formula; symmetry; system; lab value; theory; heat of formation [eV per atom]
orthorhombic AsFeNiO5; Pnma; -; -; r2SCAN+U; -1.49
triclinic Bi4CoCuO8; P-1; -; -; r2SCAN+U; -1.23
monoclinic CuP2Ti5; C2; -; -; r2SCAN; -0.75
tetragonal BiHo5Pd2; I4/mcm; -; -; r2SCAN; -0.78
SnBr2; I41/amd; -; SnBr2 (Pnma): formation enthalpy = -61.4 kcal/mol (298 K); r2SCAN+rVV10; -0.76
orthorhombic Al2LaTh; Amm2; -; -; r2SCAN; -0.37
hexagonal BBaF2GaO3; P6_3/m; -; -; r2SCAN; -3.06
rhombohedral thallium monoselenide; R-3m; -; TlSe (I4/mcm): formation enthalpy = -61.3 kJ/mol, or -0.318 eV/atom (298 K); r2SCAN; -0.34
NaPrFe2O5; P212121; -; -; r2SCAN; -2.24
monoclinic argentous oxide; C2/m; spin polarisation off; Ag2O (cubic, Pn-3m): formation enthalpy = -7.2 kcal/mol (298 K); PBE; 0.00
α-MoCl4; C2/m; -; formation enthalpy = -504.2 kJ/mol (monoclinic, 298 K); r2SCAN+U+rVV10; -1.03
orthorhombic AuLaSn; Pnma; -; -; r2SCAN; -0.93
Fe2VO4; P2/m; -; -; r2SCAN; -1.81
orthorhombic MgMn2Pt4Sn; Cmmm; -; -; PBE; -0.51
monoclinic BiCs2Ga; C2/c; -; -; PBE; -0.26
tetragonal CuIn3Sb2Se2; P-4m2; -; -; r2SCAN+rVV10; -0.32
orthorhombic Bi2MnNa2; Ibam; -; -; r2SCAN; -0.21
trigonal caesium tellurite; P-3; -; -; PBE; -1.48
tetragonal CdCs2I5Rb; I4/mcm; -; -; r2SCAN+rVV10; -1.42
orthorhombic gadolinium oxide hydroxide; Pca2_1; -; -; r2SCAN; -2.77
monoclinic lithium metavanadate; C2/c; -; -; r2SCAN+rVV10; -2.51
monoclinic F2H2Si; P2_1/c; -; -; r2SCAN+D3; -1.67
tetragonal CNb7; I4/mmm; -; -; r2SCAN+rVV10; -0.15
triclinic BrClPd; P-1; -; -; rev-vdW-DF2; -0.42
orthorhombic potassium manganese trichloride; Pnma; -; KMnCl3 (phase not stated): formation enthalpy = -223.4 kcal/mol (298 K, solution calorimetry); r2SCAN; -1.90
LaLuO3; R-3c; -; -; PBE; -3.41
Cs4TlMnS4; I222; -; -; PBE; -0.88
monoclinic BrIrTe; P2_1/m; -; -; r2SCAN+D4; -0.31
hexagonal HfMnSi; P-62m; -; -; r2SCAN; -0.72
Fr2KYCl6; I4/m; -; -; r2SCAN0; -2.51
Ge3Sb2As2Te3; P1; -; -; vdW-DF3-opt2; -0.03
rhombohedral F6NiPo; R-3; -; -; r2SCAN+U; -2.30